Computed values

According to DD-PBE0 on HSE06 geometries, Tc on Al's site in alpha-Al2O3 in R-3c (charge +3, spin 1/2, about C1 symmetry, nucleus: Al with 6 O at 1.84 to 1.95 Å, 3.35 Å from the atom with the most spin) has a Voronoi atomic spin population ρ of 0.004 electrons.
According to DD-PBE0 on HSE06 geometries, a B atom occupying an Al lattice site adjacent to a N monovacancy in wurtzite aluminium nitride (charge +2, spin 1/2, about Cs symmetry, nucleus: Al with 4 N at 1.88 to 1.91 Å, 3.0 Å from the atom with the most spin, mean of 2 alike) has a Voronoi atomic spin population ρ of 0.005 electrons.
At the DD-PBE0 on HSE06 geometries level, a Sn atom occupying an As lattice site in zincblende gallium monoarsenide in No. 216 (charge 0, spin 1/2, about C1 symmetry, nucleus: Ga with 3 As at 2.43 to 2.45 Å and 1 Sn at 2.65 Å, 2.65 Å from the atom with the most spin) (remark: probably depends on the cell's size; sensitive to the k-mesh) shows a Voronoi atomic spin population ρ of 0.111 electrons.
At the r²SCAN on HSE06 geometries level, an As atom occupying a Si lattice site adjacent to Si on the C site in 4H-carborundum (4H polytype, charge 0, spin 1/2, on the hexagonal site of C and the quasi-cubic site of Si, about Cs symmetry, nucleus: C with 3 Si at 1.87 Å and 1 As at 1.98 Å, 1.98 Å from the atom with the most spin) (remark: this charge is never the stable one) shows a Voronoi atomic spin population ρ of 0.123 electrons.
At the DD-PBE0 on HSE06 geometries level, Ta on Zr's site next to a vacancy of O in monoclinic ZrO2 in P21/c (charge 0, spin 1/2, on the O site with 4 Zr at a mean 2.21 Å, about C1 symmetry, nucleus: Zr with 7 O at 2.04 to 2.27 Å, 3.58 Å from the atom with the most spin) shows a Voronoi atomic spin population ρ of 0.005 electrons.
According to r²SCAN on HSE06 geometries, Mn on Ga's site next to a vacancy of N in wurtzite GaN in P63mc (charge +3, spin 2, about Cs symmetry, nucleus: Mn with 3 N at 1.88 to 1.91 Å, part of the defect and with the most spin) has a Voronoi atomic spin population ρ of 3.781 electrons.
At the HSE06 level, Ag on Si's site in beta-Si3N4 in P63/m (charge +1, spin 2, about Cs symmetry, nucleus: Si with 4 N at 1.71 to 1.76 Å, 1.76 Å from the atom with the most spin, the higher in axial coupling's size of 2 such) (remark: the ground state is unsure) shows a Voronoi atomic spin population ρ of 0.005 electrons, a s-projected spin magnetization within the atom's PAW sphere of -0.004 electrons, a p contribution to the site's PAW-sphere spin magnetisation of -0.007 electrons and a d contribution to the site's PAW-sphere spin magnetisation of 0.008 electrons.
According to DD-PBE0 on HSE06 geometries, Cu at an interstitial site in diamond cubic elemental silicon in No. 227 (charge 0, spin 1/2, about Td symmetry, nucleus: Si with 4 Si at 2.36 Å, 7.09 Å from the atom with the most spin, mean of 12 alike) (remark: probably depends on the cell's size) has a Voronoi atomic spin population ρ of 0.004 electrons.
At the HSE06 level, C on P's site next to C on P's site in zinc-blende InP in F-43m (charge +1, spin 1/2, about Cs symmetry, nucleus: P with 4 In at 2.54 to 2.60 Å, 2.56 Å from the atom with the most spin, mean of 2 alike) (remark: this charge is never the stable one) shows a Voronoi atomic spin population ρ of 0.047 electrons, a s-projected spin magnetization within the atom's PAW sphere of 0.004 electrons, a p contribution to the site's PAW-sphere spin magnetisation of 0.023 electrons and a d contribution to the site's PAW-sphere spin magnetisation of 0.001 electrons.
According to PBEsol on HSE06 geometries, a C atom occupying an O lattice site adjacent to a La atom occupying a Hf lattice site in monoclinic hafnium(IV) oxide (charge +2, spin 1/2, on the O site with 3 Hf at a mean 2.08 Å, about C1 symmetry, nucleus: Hf with 7 O at 2.02 to 2.27 Å, 3.21 Å from the atom with the most spin) has a Voronoi atomic spin population ρ of 0.017 electrons.
At the r²SCAN on HSE06 geometries level, a Hf atom occupying a La lattice site adjacent to an O monovacancy in hexagonal lanthanum sesquioxide in No. 164 (charge -3, spin 1, on the O site with 4 La at a mean 2.39 Å, about Cs symmetry, nucleus: La with 7 O at 2.36 to 2.79 Å, 3.69 Å from the atom with the most spin) (remark: the ground state is unsure) shows a Voronoi atomic spin population ρ of 0.144 electrons.
At the DD-PBE0 on HSE06 geometries level, Sc on Sn's site in rutile SnO2 in P42/mnm (charge 0, spin 1/2, about Cs symmetry, nucleus: Sn with 6 O at 2.00 to 2.16 Å, 2.16 Å from the atom with the most spin) shows a Voronoi atomic spin population ρ of -0.006 electrons.
According to HSE06, B on Ge's site next to S on Ge's site in diamond-cubic Ge in Fd-3m (at the measured lattice, charge 0, spin 1/2, about Cs symmetry, nucleus: Ge with 4 Ge at 2.44 to 2.45 Å, 3.94 Å from the atom with the most spin, mean of 2 alike) has a Voronoi atomic spin population ρ of 0.028 electrons, a s-projected spin magnetization within the atom's PAW sphere of 0.004 electrons, a p contribution to the site's PAW-sphere spin magnetisation of 0.009 electrons and a d contribution to the site's PAW-sphere spin magnetisation of 0.002 electrons.
At the DD-PBE0 on HSE06 geometries level, a C atom occupying an O lattice site adjacent to an Y atom occupying a Hf lattice site in hafnium zirconate (HfZrO4) in No. 7 (polar orthorhombic phase, Hf and Zr in alternate (001) planes, charge 0, spin 1/2, on the O site with 2 Hf and 2 Zr at a mean 2.19 Å, about C1 symmetry, nucleus: Y with 7 O at 2.16 to 3.02 Å and 1 C at 2.61 Å, part of the defect, 2.61 Å from the atom with the most spin) (remark: this charge is never the stable one) shows a Voronoi atomic spin population ρ of 0.027 electrons.
At the r²SCAN on HSE06 geometries level, Hg at a substitutional site in cubic diamond (carbon) (charge 0, spin 1, about C2v symmetry, nucleus: C with 4 C at 1.50 to 1.57 Å, 1.5 Å from the atom with the most spin, mean of 2 alike) shows a Voronoi atomic spin population ρ of 0.005 electrons.
At the PBEsol on HSE06 geometries level, a N atom occupying an O lattice site adjacent to a N atom occupying an O lattice site in cubic yttrium sesquioxide (charge -1, spin 1/2, about C2 symmetry, nucleus: Y with 2 N at 2.25 to 2.26 Å and 4 O at 2.30 to 2.35 Å, 2.25 Å from the atom with the most spin) (remark: this charge is never the stable one) shows a Voronoi atomic spin population ρ of -0.013 electrons.
According to DD-PBE0 on HSE06 geometries, N on P's site next to a vacancy of Ga in zinc-blende GaP in F-43m (charge -2, spin 1/2, about C1 symmetry, nucleus: P with 3 Ga at 2.33 to 2.37 Å, 3.44 Å from the atom with the most spin) has a Voronoi atomic spin population ρ of 0.259 electrons.
According to PBEsol on HSE06 geometries, Ag on Zn's site next to Sn on Zn's site in wurtzite ZnO in P63mc (charge +2, spin 1/2, about C1 symmetry, nucleus: Zn with 4 O at 1.96 to 1.98 Å, 3.47 Å from the atom with the most spin) has a Voronoi atomic spin population ρ of 0.010 electrons.
At the DD-PBE0 on HSE06 geometries level, Mn at an interstitial site in zincblende SiGe (an ordered alloy, charge +1, spin 2, about C3v symmetry, nucleus: Ge with 4 Si at 2.40 to 2.46 Å and 1 Mn at 2.81 Å, 2.81 Å from the atom with the most spin, mean of 3 alike) shows a Voronoi atomic spin population ρ of 0.033 electrons.